Simulation summary

SrMn2Ge in C2/m | r2SCAN | formation enthalpy -0.3 eV atom⁻¹
Ba2WPN5 in P21/c, monoclinic | r2SCAN | theoretical VBM–CBM gap 2.1 eV
AlB4O6N in F-43m | r2SCAN | bulk modulus B 278 GPa
aluminum trifluoride (AlF3) in P42/mnm, tetragonal | r2SCAN | magnetic moment 0.0 μB per atom